Simulation summary

According to DFT (PBEsol), Al3N2Sc9 in P-3m1 (at 8 GPa) has a mean atomic volume of 16.7 A^3/atom.
At the PET-MAD-S 1.6 (machine-learned potential) level, CInSSc in P2/m (ε_[001] = +0.5%, uniaxial) shows a mean atomic volume of 16.0 A^3/atom.
According to PBE0+SOC, AuF5Pb in P-1 has a mean atomic volume of 22.1 A^3/atom.
At the r²SCAN+rVV10 level, CdLiPtV in F-43m shows a mean atomic volume of 14.8 A^3/atom.
According to HSE06+D3(BJ), As2S2Se in R-3m has a mean atomic volume of 19.9 A^3/atom.
According to PET-OMat-S+D3(BJ) (machine-learned potential), PbSe2Te2Zn3 in Pmm2 has a mean atomic volume of 29.1 A^3/atom.
According to GFN1-xTB (tight binding), AlGa3P4 in P3m1 has a mean atomic volume of 22.2 A^3/atom.
According to r²SCAN+rVV10, C7H5As in Pc has a mean atomic volume of 12.0 A^3/atom.
At the DFT (r2SCAN) level, O4TaW in Pmn2_1 shows a mean atomic volume of 11.4 A^3/atom.
At the MACE-MPA-0 (machine-learned potential) level, Hf2MnNi2 in Immm shows a mean atomic volume of 15.7 A^3/atom.
At the DFT (r2SCAN) level, TiBi in Pm-3m shows a mean atomic volume of 21.6 A^3/atom.
According to DFT (r2SCAN), Hg5SSeTe3 in R3m (+1.6% biaxial strain in the (0001) plane) has a mean atomic volume of 33.1 A^3/atom.